Ni3In2Se2 [R-3m] was studied in r²SCAN, where its density equals 7.80 g/cm³, its energy above competing phases equals 27 meV/atom, its cohesive energy equals 3.76 eV/atom and its states at Fermi level equals 0.53 per eV per atom. Experimentally, Mn2Sb (P4/nmm) has a density of 7 g/cm³. tetragonal dimanganese antimonide [P4/nmm] was studied in r2SCAN+rVV10, where its density equals 7.01 g/cm³, its energy above competing phases equals -6 meV/atom, its cohesive energy equals 3.42 eV/atom and its states at Fermi level equals 0.56 per eV per atom.